Formula & Space group & System & Theory & Mean nearest-neighbour distance [Å] & Geometric slab thickness excluding atomic radii [Å] & Shortest interatomic contact [Å] \\
\hline
CaCo2BP & I4mm & (100) surface, 7.2 Å film & GGA-PBEsol & 2.160 & 5.706 & 1.897 \\